Simulation summary

Compound & Method & Remark & Result \\
\hline
PbHfxSn1−xO3 (x = 0.5)/LaGaxIn1−xO3 (x = 0.5) heterojunction, pseudomorphic on LaGa0.5In0.5O3(001) & a dielectric-dependent hybrid with spin–orbit coupling & this method failed a lab check: barrier for electrons & electron barrier from the first layer into the second 1.48 eV \\
2L-Nb3SBr7 & r²SCAN+rVV10 & - & work of separation 0.255 J/m²; shear stiffness 13.8 GPa/nm; gap between the layers' outermost nuclei 2.94 Å \\
film of amorphous La0.6Ca0.4O1.3 on 4H-SiC & dielectric-dependent PBE0 & a learned potential made the glass & calculated insulator gap 4.98 eV \\
InxGa1−xAs (x = 0.5625)/InxAl1−xAs (x = 0.75) heterojunction, pseudomorphic on In0.625Al0.375As(001) & HSE06 with spin–orbit coupling & - & electron barrier from the first layer into the second 0.209 eV; hole barrier from the first layer into the second 0.117 eV; calculated first layer's gap 0.540 eV; calculated second layer's gap 0.866 eV \\